Computed values

Calculations on lead on the antimony site in ullmannite (nickel antimony sulfide) (dopant: Pb, 25%) with rSCAN yield an average DOS within approximately ±0.4 eV of the Fermi level of 0.454 states/eV per atom.